First-principles data

| compound | symmetry | system | functional | result |
|---|---|---|---|---|
| Bi₂HgAc | P4/mmm | - | r2SCAN+rVV10 | elongation of the Wulff shape 1.08; flatness of the Wulff construction 1; area-averaged γ of the equilibrium crystal shape (ECS) 0.67 J/m2; nanoparticle formation energy (size 5 nm) -0.474 eV/atom; Wadell sphericity of the Wulff polyhedron 0.94 |
| PdCuSe₄ | P2/c | V_Se[0], Se-rich | r²SCAN | E_f 1.17 eV |
| Rh₅LaSi₂ | Immm | - | r²SCAN | ΔEf -0.84 eV/atom |
| Sr₃Ga₃Ge₂NbO₁₄ | P321 | - | r²SCAN | crystal density 4.97 g/cm3; signed distance to the hull of all other phases (positive above) -15 meV/atom; cohesive energy per atom 5.51 eV/atom |